| compound | space group | system | theory | result |
|---|---|---|---|---|
| BaScGeF | P4/nmm | - | PET-MAD-S 1.6 (machine-learned potential) | volume 25.6 Å³/atom |
| GaScO₃ | R3m | - | SCAN | formation energy -2.71 eV/atom |
| CdCN2 | R-3m | - | vdW-DF-cx | electron effective mass 0.68 m_e |
| C₁₀H₉N₃ | P-1 | at 0.5 GPa | HSE06+D3 | longest distance from N to its first shell of neighbours 1.450 Å; change in volume -4.119 % |